Relaxed structures from a DFT study of a Si vacancy near the interface of ZrO2/SiO2 on Si(001)

They can include metastable forms and reference structures, such as a clean host or a free molecule. Learned potentials proposed many of the starting structures, and made any amorphous part.

A periodic cell (H8O260Si243Zr66, charge -1, net moment 1 μB), relaxed in HSE06:
577
Lattice="10.8885 10.8885 0 -10.8885 10.8885 0 1.0815 -0.3679 38.1182" pbc="T T T"
O -2.573 8.104 0.22
O -8.041 13.606 0.166
O 2.852 13.607 0.161
O -2.573 18.995 0.225
Si -1.432 9.257 0.291
Si -6.862 14.727 0.308
Si 4.03 14.728 0.303
Si -1.43 20.147 0.293
Si 1.591 1.717 0.436
Si 1.998 7.042 0.395
Si 1.596 12.607 0.433
Si 2 17.93 0.395
Si -3.691 6.965 0.516
Si -6.792 9.377 0.454
Si 4.097 9.377 0.451
Si -3.69 17.855 0.52
Si -1.717 3.563 0.638
Si -3.388 12.674 0.602
Si 7.502 12.674 0.594
Si -1.718 14.451 0.645
Si 0.236 8.136 1.569
Si -8.07 10.932 1.645
Si 2.822 10.934 1.643
Si 0.238 19.025 1.571
Si 3.016 5.449 1.738
Si -2.416 10.892 1.741
Si 8.471 10.897 1.74
Si -5.226 13.657 1.683
Si 5.666 13.657 1.677
Si 3.023 16.336 1.736
Si -2.586 5.376 1.818
Si -5.261 8.179 1.77
Si 5.626 8.184 1.771
Si -2.586 16.266 1.825
Si 0.094 2.75 1.873
Si 0.1 13.637 1.872
Si -1.113 6.782 3.015
Si -9.371 9.525 3.023
Si 1.519 9.526 3.018
Si -6.629 12.257 3.003
Si 4.264 12.26 2.998
Si -1.11 17.675 3.02
Si 1.547 4.149 3.089
Si -6.553 6.786 3.149
Si 4.329 6.792 3.148
Si -3.865 9.557 3.072
Si 7.022 9.565 3.072
Si 1.554 15.035 3.087
Si -1.118 1.288 3.215
Si -3.973 4.098 3.174
Si -1.11 12.17 3.211
Si -3.975 14.988 3.179
Si -2.494 8.148 4.394
Si -7.985 8.178 4.405
Si 2.898 8.185 4.407
Si -5.271 10.902 4.404
Si 5.617 10.912 4.408
Si -7.975 13.619 4.399
Si 2.923 13.619 4.399
Si -2.495 19.047 4.392
Si -2.555 2.705 4.462
Si 0.197 5.48 4.462
Si -10.647 10.83 4.516
Si 0.248 10.825 4.516
Si -2.548 13.586 4.453
Si 0.206 16.367 4.458
Si -5.25 5.451 4.558
Si 5.629 5.459 4.556
Si -1.174 4.089 5.801
Si 4.236 4.073 5.82
Si -3.84 6.818 5.832
Si 1.548 6.841 5.799
Si 7.043 6.83 5.821
Si -6.616 9.531 5.782
Si -1.163 9.483 5.811
Si 4.269 9.541 5.782
Si -3.918 12.241 5.794
Si -9.3 12.253 5.809
Si 1.599 12.25 5.807
Si 6.964 12.251 5.807
Si -1.165 14.971 5.787
Si 4.246 14.959 5.826
Si 1.559 17.724 5.8
Si -1.168 20.382 5.817
Si 2.888 5.466 7.147
Si -2.538 10.869 7.124
Si 8.344 10.884 7.136
Si -5.264 13.607 7.15
Si 0.207 13.608 7.144
Si 0.194 2.724 7.156
Si -2.504 5.444 7.211
Si -5.241 8.175 7.159
Si 0.191 8.155 7.194
Si 5.644 8.189 7.151
Si -7.953 10.897 7.176
Si 2.937 10.899 7.192
Si 5.617 13.607 7.18
Si -2.508 16.329 7.175
Si 2.904 16.351 7.154
Si 0.195 19.041 7.179
Si -1.191 1.357 8.501
Si -3.907 4.072 8.538
Si 1.544 4.111 8.509
Si -6.613 6.804 8.52
Si 4.273 6.806 8.493
Si -9.334 9.523 8.519
Si -3.876 9.534 8.515
Si 1.552 9.526 8.533
Si 7.006 9.545 8.521
Si -1.182 12.236 8.474
Si -6.591 12.258 8.533
Si -3.902 14.96 8.502
Si 1.554 14.995 8.504
Si -1.158 17.692 8.544
Si -1.15 6.814 8.587
Si 4.289 12.258 8.574
Si 2.945 2.784 9.845
Si 5.619 5.438 9.847
Si -2.549 13.571 9.842
Si 0.218 5.445 9.928
Si -7.959 8.179 9.89
Si -2.538 8.193 9.922
Si 2.935 8.167 9.879
Si 8.346 8.167 9.883
Si -5.207 10.904 9.871
Si 0.147 10.874 9.859
Si 5.672 10.893 9.913
Si 11.04 10.863 9.852
Si 8.329 13.579 9.897
Si 2.916 13.665 9.888
Si 0.202 16.327 9.884
Si 5.626 16.33 9.896
Si 1.556 1.377 11.082
Si 1.509 12.272 11.141
Si -1.217 4.088 11.216
Si 6.984 6.776 11.198
Si -6.549 9.541 11.215
Si 4.327 9.505 11.237
Si -1.227 14.978 11.161
Si 1.55 17.708 11.244
Si 4.341 4.068 11.272
Si -3.924 6.821 11.251
Si 1.612 6.808 11.282
Si 9.682 9.526 11.276
Si -1.206 9.571 11.318
Si 7.008 12.219 11.341
Si -3.905 12.264 11.277
Si 4.289 14.993 11.311
Si 0.168 2.661 12.438
Si -7.911 11.001 12.424
Si 2.93 10.953 12.435
Si 0.104 13.582 12.48
Si -2.683 16.196 12.522
Si -2.571 5.462 12.597
Si 3.032 5.481 12.646
Si 5.671 8.115 12.627
Si 0.206 8.178 12.597
Si 2.937 16.417 12.641
Si 0.157 19.04 12.607
Si -5.227 8.192 12.664
Si -2.599 10.916 12.733
Si 5.649 13.606 12.696
Si -5.058 13.759 12.662
Si 8.314 10.802 12.751
Si 1.535 4.042 13.717
Si -9.252 9.613 13.728
Si 1.487 14.961 13.748
Si 1.618 9.611 13.797
Si -1.178 6.824 13.946
Si 9.77 12.224 13.926
Si -6.535 12.288 13.874
Si -1.308 17.63 13.851
Si 4.244 12.183 13.96
Si -1.307 12.423 14.011
Si 4.455 6.75 14.132
Si -6.666 6.946 14.087
Si 6.988 15.013 14.053
Si 6.971 9.372 14.179
Si -3.908 9.508 14.175
Si 0.561 0.223 15.138
Si 2.66 2.521 15.051
Si 0.039 5.184 15.064
Si 2.586 13.42 15.087
Si -0.019 16.135 15.068
Si -2.173 2.974 15.203
Si 3.296 8.694 15.227
Si -7.654 8.823 15.231
Si 5.081 10.356 15.231
Si -5.827 10.456 15.219
Si 0.448 11.151 15.193
Si -5.053 5.782 15.341
Si -2.405 14.18 15.346
O -3.684 15.246 15.3
Si 6.376 5.792 15.462
Si 8.053 7.591 15.464
Si -2.665 7.863 15.487
O 1.615 1.384 15.594
O 1.497 12.325 15.617
O -1.054 4.089 15.674
O -3.843 6.78 15.786
O -1.089 15.069 15.755
H 0.754 16.832 16.123
H 0.81 5.813 16.158
O 3.079 3.34 16.399
O 3.044 14.204 16.439
O 8.184 13.096 16.549
O 0.255 21.204 16.541
O 0.299 10.288 16.592
H 5.366 10.772 16.636
H -5.547 10.869 16.626
O -2.776 13.2 16.602
O 2.484 8.661 16.696
O 2.429 19.603 16.698
O 5.136 16.295 16.768
O 5.543 5.659 16.878
O -1.996 8.102 16.985
O -2.18 18.753 16.994
Si 1.285 9.387 17.534
Si 1.21 20.319 17.519
Si 2.633 3.465 17.943
O -0.843 5.949 18.045
Si 7.897 13.627 18.046
Si 2.603 14.271 17.989
O 6.512 14.458 17.962
O 1.108 4.056 18.093
Si -3.018 13.643 18.133
O 1.094 14.886 18.142
O -0.801 16.813 18.107
Si 5.408 4.778 18.215
Si -1.1 7.539 18.223
O 0.333 8.282 18.233
O -4.405 14.47 18.18
Si 5.335 15.541 18.169
Si -1.171 18.381 18.22
O 0.209 19.228 18.178
O -1.624 3.499 18.514
O 3.862 4.368 18.539
O 2.701 2.01 18.639
O 2.664 12.795 18.618
O -1.635 14.377 18.604
Si -0.356 4.529 18.668
O 1.971 10.271 18.709
O -8.995 10.351 18.673
O 3.851 15.08 18.664
Si -0.351 15.389 18.729
O -3.355 12.369 19.038
O 7.512 12.425 19.036
O -4.954 5.575 19.361
O 5.928 5.675 19.458
Si -8.831 11.721 19.525
Si 2.061 11.646 19.556
O -1.849 7.785 19.676
O -1.89 18.645 19.689
O 0.57 1.342 19.952
O 0.561 12.138 19.959
O -4.224 10.101 20.064
O 6.68 10.12 20.053
O -0.154 4.741 20.254
Si -3.336 11.444 20.342
Si 7.562 11.471 20.323
O -0.128 15.615 20.309
O 9.15 11.164 20.532
O -1.755 11.128 20.584
Si -4.507 5.203 20.873
O -7.957 11.499 20.87
O 2.935 11.476 20.905
Si -4.504 16.108 20.938
Si -0.472 1.058 21.127
Si -0.478 11.915 21.149
O -3.057 4.563 21.152
O -3.057 15.457 21.19
Si -1.677 8.012 21.275
Si -1.686 18.891 21.283
Zr -4.902 8.812 21.372
Zr 6 8.825 21.364
O -5.591 15.051 21.545
O 5.293 15.058 21.523
O -4.525 6.667 21.585
O 6.365 6.674 21.67
O -0.505 8.958 21.684
O -3.82 12.125 21.719
O 7.089 12.127 21.716
O -0.512 19.849 21.665
O 3.278 5.777 21.776
O 3.263 16.661 21.772
Zr -1.152 4.489 21.869
Zr -1.155 15.367 21.903
O -0.846 2.427 21.974
O -6.745 8.246 21.975
O 4.165 8.248 22.001
O -0.84 13.3 21.977
O -1.556 6.602 22.125
O -3.026 8.58 22.087
O 7.864 8.592 22.096
O 2.856 3.173 22.233
O 2.861 14.055 22.242
O -1.557 17.494 22.152
Si 3.904 4.38 22.295
O 1.571 7.698 22.261
Si 3.904 15.268 22.286
O 1.557 18.584 22.258
O 0.203 0.303 22.398
O 0.203 11.182 22.429
Si 3.038 7.198 22.489
Si 3.026 18.084 22.481
O -5.493 10.286 22.663
O 5.417 10.281 22.662
Zr -7.757 11.935 22.787
Zr 3.137 11.933 22.819
O 0.403 4.816 23.233
Zr 0.709 9.237 23.218
Zr 0.699 20.129 23.204
O 0.402 15.702 23.255
Zr -3.3 6.647 23.404
O -8.291 9.983 23.359
O 2.606 9.975 23.376
Zr -3.295 17.542 23.444
Zr -4.305 11.763 23.61
Zr 6.594 11.765 23.608
O -6.021 12.819 23.666
O 4.882 12.824 23.668
O 1.621 1.831 23.82
O 1.619 12.721 23.833
O 3.865 4.593 23.949
O -4.41 5.034 23.946
O 3.869 15.489 23.94
Zr -0.442 1.559 24.039
O -2.025 4.893 24.022
O -4.409 15.918 23.963
O -4.997 7.629 24.144
Zr -0.443 12.444 24.058
O -2.465 12.902 24.108
O 8.425 12.9 24.103
O -2.024 15.788 24.051
O 3.353 18.108 24.146
O 3.357 7.212 24.154
O 5.897 7.627 24.2
Zr -6.446 9.224 24.236
Zr 4.458 9.214 24.239
Zr 1.856 3.842 24.255
Zr 1.864 14.731 24.264
Zr -0.458 6.041 24.828
O 0.585 7.847 24.783
O 10.647 10.637 24.837
Zr -0.452 16.934 24.846
O 0.591 18.739 24.78
O -2.158 7.459 24.874
O -0.239 10.633 24.852
O -2.144 18.362 24.901
O -4.646 10.173 24.986
O 6.248 10.179 24.989
Zr 5.041 5.938 25.12
Zr 7.524 14.526 25.143
Zr 5.043 16.836 25.104
O -7.164 11.197 25.213
O 3.728 11.209 25.208
Zr -3.368 14.522 25.157
O 0.121 3.079 25.353
O 0.125 13.968 25.366
O 1.382 5.491 25.561
O -4.313 12.589 25.62
O 6.585 12.593 25.623
O 1.389 16.382 25.571
Zr -6.355 13.087 25.812
Zr 4.545 13.091 25.82
O 2.716 3.031 25.999
O 2.725 13.92 26.004
Zr 2.148 7.323 26.143
O -7.168 8.769 26.146
O 3.716 8.772 26.145
O -5.294 14.907 26.076
O 5.602 14.916 26.061
Zr 2.153 18.215 26.141
O -4.181 6.29 26.456
O 6.716 6.276 26.469
O 3.758 6.037 26.648
O -2.277 9.778 26.632
O 8.618 9.782 26.643
O 3.766 16.925 26.641
O -1.098 6.018 26.708
O -1.092 16.903 26.724
Zr -2.576 7.596 26.884
Zr 8.314 7.596 26.904
Zr -0.357 10.43 26.919
Zr 10.537 10.44 26.911
Zr -4.07 10.667 26.866
Zr 6.824 10.669 26.868
O 1.486 0.794 27.004
O -2.887 3.765 27.043
O 1.295 9.139 27.016
Zr -7.846 10.472 27.045
Zr 3.042 10.474 27.041
O 1.484 11.68 27.008
O 1.294 20.028 27.015
O -2.889 14.645 27.056
O -0.941 1.477 27.171
O -0.944 12.358 27.173
Zr 0.95 2.738 27.262
Zr 0.95 13.623 27.268
O -6.168 11.803 27.471
O 4.726 11.797 27.47
O -4.389 8.853 27.701
O 6.505 8.851 27.702
Zr -4.377 4.925 28.02
Zr -4.374 15.81 28.037
O -0.899 7.958 28.135
O 1.901 6.879 28.195
O 1.911 17.773 28.195
O -0.904 18.84 28.153
O -0.486 3.94 28.329
O -3.617 12.038 28.307
O 7.274 12.043 28.306
O -0.487 14.82 28.338
O 2.261 3.77 28.456
Zr 8.902 13.392 28.545
O 2.26 14.66 28.458
Zr 3.371 5.478 28.648
Zr -1.986 13.384 28.55
O -5.967 14.581 28.627
O 4.924 14.575 28.604
Zr 3.372 16.366 28.642
O -2.848 6.195 28.674
O -2.847 17.076 28.692
Zr -0.916 5.889 28.879
Zr -0.916 16.768 28.893
O -5.671 6.407 28.989
O 5.215 6.41 28.992
O -8.081 9.691 29.029
O 2.809 9.692 29.027
O -0.255 10.347 29.021
O 10.636 10.348 29.013
Zr 0.844 8.529 29.132
Zr 0.842 19.416 29.132
Zr 5.612 12.78 29.35
Zr -5.278 12.777 29.353
O 0.895 1.89 29.53
Zr -5.099 8.341 29.545
Zr 5.788 8.344 29.546
O 0.896 12.776 29.533
O -3.578 14.35 29.569
O 7.31 14.358 29.561
O -5.472 10.507 29.813
O 5.418 10.508 29.813
O -7.155 12.408 30.04
O 3.735 12.41 30.037
O 0.164 6.969 30.262
O 0.175 17.851 30.266
Zr 2.348 2.973 30.361
O -1.639 12.747 30.441
O 9.248 12.75 30.434
Zr 2.349 13.861 30.363
O 2.87 5.115 30.525
O 2.88 16.001 30.523
O -3.494 8.235 30.551
O 7.393 8.234 30.551
Zr -7.267 10.372 30.684
Zr 3.621 10.374 30.683
Zr 10.891 11.38 30.749
Zr 0.004 11.379 30.756
O -1.326 4.638 30.934
O -1.327 15.527 30.94
O 0.929 9.374 31.047
O 0.923 20.263 31.045
O -6.436 8.5 31.076
O 4.45 8.502 31.077
O -5.03 13.384 31.424
O 5.857 13.39 31.418
Zr -2.96 14.139 31.577
Zr 7.929 14.142 31.57
O 1.953 0.874 31.775
O 1.956 11.765 31.775
O 1.074 3.691 31.857
O 1.074 14.583 31.857
Si -3.168 8.426 32.12
Si 7.72 8.426 32.12
O 3.533 3.407 32.223
Si -0.293 4.504 32.156
O 3.531 14.294 32.226
Si -0.293 15.393 32.161
O -3.804 4.943 32.265
Zr 0.283 7.898 32.33
O -3.805 15.828 32.27
Zr 0.283 18.786 32.331
O 2.432 7.225 32.437
O -1.705 7.875 32.377
O 2.432 18.114 32.436
O -1.705 18.763 32.375
O -3.421 9.968 32.507
O 7.467 9.968 32.504
O -1.002 10.981 32.459
O 9.883 10.984 32.453
Zr 2.534 5.195 32.645
Zr 2.535 16.085 32.644
Si -6.05 13.494 32.691
Si 4.84 13.496 32.688
O 0.358 5.836 32.78
O -3.051 12.609 32.816
O 7.834 12.611 32.808
O 0.358 16.725 32.785
O -4.355 7.6 32.944
O 6.535 7.599 32.945
O -7.686 9.854 32.877
O 3.205 9.855 32.878
Si -2.468 11.144 33.116
Si 8.418 11.147 33.109
O -6.637 12.019 33.058
O 4.256 12.019 33.056
O 4.757 5.964 33.158
Zr -6.808 7.977 33.16
Zr 4.079 7.977 33.161
Si -8.147 11.38 33.163
Si 2.746 11.381 33.163
O 4.756 16.852 33.156
O -1.087 3.61 33.286
Si -4.488 5.953 33.288
Si 6.401 5.953 33.291
O -1.086 14.497 33.289
O -5.456 14.194 34.038
O 5.436 14.195 34.035
O 0.297 8.722 34.132
O 0.296 19.612 34.133
O 1.922 0.794 34.485
O 1.925 11.685 34.484
O 2.437 5.23 34.601
O 2.44 16.119 34.6
O -3.681 5.842 34.698
O -2.614 10.967 34.736
O 8.273 10.969 34.73
O -3.681 16.732 34.702
Si -0.884 3.444 34.94
Si -0.884 14.332 34.944
O 3.42 7.631 35.008
O 3.422 18.519 35.008
O 0.635 2.885 35.293
O 0.637 13.775 35.295
O -1.624 7.461 35.442
O 8.809 13.396 35.45
O -1.623 18.349 35.444
O 3.493 2.522 35.524
O -1.246 4.91 35.502
O -2.077 13.395 35.454
O 3.495 13.414 35.521
O -1.247 15.799 35.506
Si 1.964 1.942 35.64
Si 2.446 6.471 35.637
Si -0.137 8.142 35.568
Si 1.967 12.832 35.64
Si -5.772 13.673 35.568
Si 5.119 13.676 35.564
Si 2.448 17.359 35.636
Si -0.136 19.03 35.569
Si -2.396 6.058 35.679
O -4.673 12.46 35.703
O 6.215 12.46 35.7
Si -2.396 16.947 35.683
Si -3.062 12.137 35.758
Si 7.826 12.137 35.753
O 0.942 6.995 35.919
O 0.944 17.884 35.919
O -0.088 9.214 36.812
O -5.454 14.668 36.82
O 5.438 14.671 36.816
O -0.087 20.102 36.814
O 1.88 1.236 37.094
O 2.868 5.899 37.095
O 1.884 12.125 37.092
O 2.869 16.788 37.095
O -3.031 5.999 37.169
O -3.029 16.889 37.174
O -2.733 11.681 37.259
O 8.157 11.679 37.253
H -0.16 3.614 37.423
H -5.063 9.582 37.362
H 5.823 9.581 37.356
H -0.166 14.501 37.428
O -6.794 7.881 38.09
O 4.093 7.881 38.091
